Calculated properties

| Formula | Symmetry | Functional | Result |
|---|---|---|---|
| La5KTe8 | I-4 | r2SCAN+rVV10 | mean atoms-in-molecules (AIM) charge on K 0.76 e; mean atoms-in-molecules (AIM) charge on La 1.72 e; mean atoms-in-molecules (AIM) charge on Te -1.17 e |
| Sn2NiY6 | P-62m | r2SCAN | mean atoms-in-molecules (AIM) charge on Y 1.25 e; mean atoms-in-molecules (AIM) charge on Ni -2.88 e; mean atoms-in-molecules (AIM) charge on Sn -2.31 e |
| Zr2ON2 | P1 | r2SCAN | mean atoms-in-molecules (AIM) charge on Zr 2.46 e; mean atoms-in-molecules (AIM) charge on O -1.41 e; mean atoms-in-molecules (AIM) charge on N -1.75 e |
| LaCaN | P3m1 | r2SCAN+rVV10 | mean atoms-in-molecules (AIM) charge on N -1.86 e |
| Nb10Ge7 | P-31m | r2SCAN | mean atoms-in-molecules (AIM) charge on Nb 0.83 e; mean atoms-in-molecules (AIM) charge on Ge -1.19 e |
| Ni4LaB | P6/mmm | r2SCAN | mean atoms-in-molecules (AIM) charge on La 1.40 e; mean atoms-in-molecules (AIM) charge on Ni -0.26 e; mean atoms-in-molecules (AIM) charge on B -0.35 e |
| Ca2Ge | Fm-3m | r2SCAN | mean atoms-in-molecules (AIM) charge on Ca 1.34 e; mean atoms-in-molecules (AIM) charge on Ge -2.67 e |
| C9H14O3 | P-1 | r2SCAN+rVV10 | mean atoms-in-molecules (AIM) charge on C 0.20 e; mean atoms-in-molecules (AIM) charge on H 0.13 e; mean atoms-in-molecules (AIM) charge on O -1.21 e |
| C2H9N4O5P | P-1 | r2SCAN+rVV10 | mean atoms-in-molecules (AIM) charge on C 1.93 e; mean atoms-in-molecules (AIM) charge on H 0.55 e; mean atoms-in-molecules (AIM) charge on P 3.87 e; mean atoms-in-molecules (AIM) charge on O -1.47 e; mean atoms-in-molecules (AIM) charge on N -1.33 e |
| Au15Pd2Sr2 | R-3m | r2SCAN | mean atoms-in-molecules (AIM) charge on Sr 1.51 e; mean atoms-in-molecules (AIM) charge on Pd -0.04 e; mean atoms-in-molecules (AIM) charge on Au -0.20 e |
| AcAuAsH | P3m1 | r2SCAN | mean atoms-in-molecules (AIM) charge on Ac 1.91 e; mean atoms-in-molecules (AIM) charge on Au -0.61 e; mean atoms-in-molecules (AIM) charge on As -0.84 e; mean atoms-in-molecules (AIM) charge on H -0.46 e |
| LuP5O14 | C2/c | r2SCAN | mean atoms-in-molecules (AIM) charge on Lu 2.41 e; mean atoms-in-molecules (AIM) charge on P 3.88 e; mean atoms-in-molecules (AIM) charge on O -1.56 e |
| Bi3Zr5P | P63/mcm | r2SCAN | mean atoms-in-molecules (AIM) charge on Zr 1.20 e; mean atoms-in-molecules (AIM) charge on Bi -1.42 e; mean atoms-in-molecules (AIM) charge on P -1.73 e |
| Pt2PdCa5 | I4/mcm | r2SCAN | mean atoms-in-molecules (AIM) charge on Ca 1.28 e; mean atoms-in-molecules (AIM) charge on Pd -2.39 e; mean atoms-in-molecules (AIM) charge on Pt -1.99 e |
| La2Te5 | Cmcm | r2SCAN+rVV10 | mean atoms-in-molecules (AIM) charge on La 1.69 e; mean atoms-in-molecules (AIM) charge on Te -0.67 e |
| Bi6Au5 | C2/m | r2SCAN+rVV10 | mean atoms-in-molecules (AIM) charge on Au -0.56 e; mean atoms-in-molecules (AIM) charge on Bi 0.46 e |